We ran HISS on Cl interstitial in amorphous In-Ga-Zn-O (In:Ga:Zn = 2:1:1) (at a site where it rests at charge -1 as a chloride ion, with Cl bonded to Zn at 2.30 Å, In at 2.74 Å, In at 2.85 Å, Fermi level at the conduction band minimum, against ½Cl2) (remark: a learned potential made the glass; not checked against measurements; one site in one model; includes a lasting rearrangement of the glass) and found that its charged-state formation energy (q = -1) is -1.72 eV. When Cl_O in amorphous In-Ga-Zn-O (In:Ga:Zn = 1:1:2) (at an O site originally bonded to Zn at 1.93 Å, Zn at 2.01 Å, In at 2.08 Å, Zn at 2.11 Å) is calculated with HISS (remark: a learned potential made the glass; not checked against measurements; one site in one model; one of its charges may have a lower form; the ion has left its site, so it's more like an interstitial near a neutral vacancy; includes a lasting rearrangement of the glass), the transition level (+1/−1) below E_c is -0.12 eV. We ran r2SCAN meta-GGA on an O atom (bonded to 3 Ga; 2.79 Å from the defect) at an O vacancy holding one H (charge +1; as H on metal; the missing O was bonded to 3 Ga; nearest metals Ga at 1.9 Å, Ga at 2.1 Å, Ga at 2.4 Å, Ga at 3.4 Å and Ga at 3.6 Å) in indium gallium oxide (amorphous, 1 In per 5 Ga) (remark: not checked against measurements; a learned potential made the glass; includes a lasting rearrangement of the glass; without the cell's charged background, about 0.2 eV higher per unit of positive charge; with the core hole its sign may differ) and found that its initial-state contribution to the O 1s binding energy shift from the average over O atoms in the defect-free film is -0.20 eV and its initial-state O 1s core-level shift (CLS) from the same atom's binding energy in the pristine structure is 0.00 eV. When low-density a-InGaZnO4 containing one V_O, ρ = 5.24 g cm⁻³ (Fermi level at the conduction band minimum, against ½O2) is calculated with DD-PBE0 (remark: a learned potential made the glass; not checked against measurements), the standard deviation over samples of the formation energy at the most stable site, charge +2 is 0.29 eV. We ran rev-vdW-DF2 on SiCl3F adsorbed on the NiSi (010) facet terminated by nickel and silicon (b axis shortest, c axis longest) (remark: this method missed its lab check) and found that its adsorption energy ΔE_ads (exothermic negative) is -0.38 eV and its formation energy relative to HF(g), SiH4(g), HCl(g) and H2(g) is -4.01 eV. We ran DD-r2SCAN on the Ni_Zr defect in monoclinic ZrO2 (net spin 1 μB at charge -1 and 2 μB at charge -2) (remark: such values missed their lab check) and found that its emission FWHM at 0 K for electron capture in charge state -1 is 0.63 eV. We ran DFT (PBEsol) on a free-standing 1.13 nm thick (111) film of Pt [Fm-3m] (5 atomic layers, with 7.5 O atoms/nm² adsorbed in an ordered layer on the top face, 300 K, current along [10-1]) (remark: not checked against measurements) and found that its ballistic conductance per unit width for a Fermi level shift of -0.2 eV is 19.8 G₀/nm, its ballistic conductance per unit width for a Fermi level shift of -0.1 eV is 19.0 G₀/nm, its ballistic conductance per unit width for a Fermi level shift of +0.1 eV is 15.5 G₀/nm and its ballistic conductance per unit width for a Fermi level shift of +0.2 eV is 14.1 G₀/nm. When the reaction Si-H* + B(OiPr)3 → Si-B(OiPr)2* + iPrOH (ligand exchange on a hydrogen-ended surface) on hydrogen-passivated Si(100)-2×1 surface with one H bonded to each dimer Si atom (1.18 nm² cell) is calculated with r2SCAN+rVV10, the d(B–Si) of the new bond in the product is 2.06 angstrom. We ran r2SCAN ΔSCF on r2SCAN+rVV10 geometries on a C atom (bonded to 3 H and Al; C-Al 1.96 Å) of intact adsorbed AlMe2Cl on β-Si3N4(10-10) with 4.5 NH2 and 4.5 NH per nm² (coverage 0.76 per nm²) (remark: its lab check passed, but had no case like this) and found that its E_B(C 1s) (adsorbate-free surface E_vac = 0, calibrated to one experimental line) is 287.68 eV. When substitutional zinc (Zn_Hf) near the interface in an amorphous HfO2-on-In3GaZn2O8 stack, both layers amorphous (2.0 Å into the amorphous HfO2 from interface 1, at a site bonded to 8 O) is calculated with HSE06 hybrid DFT (remark: one site in one model; includes a wider rearrangement of the stack; involves a charge at which the stack's own anions bond to each other; not converged with the cell's size; this method missed its lab check), the (0/-2) charge transition level above the VBM of amorphous HfO2 is 1.97 eV and the CTL (0/-2) depth below the a-HfO2 CBM is 3.58 eV. We ran DD-PBE0 on HSE06 geometries on the Al_Hf-S_O complex in monoclinic HfO2 (charge 0, spin 1/2, on the O site with 3 Hf at a mean 2.08 Å, about C1 symmetry, nucleus: O with 3 Hf at 2.09 to 2.12 Å, 3.04 Å from the atom with the most spin) (remark: this charge is never the stable one) and found that its isotropic part of the ¹⁷O hyperfine tensor is -4.70 MHz, its A_dip(¹⁷O) (A∥ = A_iso + 2A_dip) is -3.27 MHz, its oxygen-17 quadrupole coupling constant (QCC) is 1.70 MHz and its net spin within the atom's Voronoi cell is 0.022 electrons. When C on Ga's site with added H near the interface of Al2O3 on GaN(0001) (3.3 Å into the GaN from interface 1, the Ga face, (0001), of GaN against Al2O3) is calculated with HISS (remark: one site in one model; not checked against measurements), the energy required to remove the H atom to a free neutral atom at fixed defect charge 0 is 3.63 eV and the energy released on binding a free H atom with the Fermi level at the bottom of the GaN conduction band is 3.23 eV.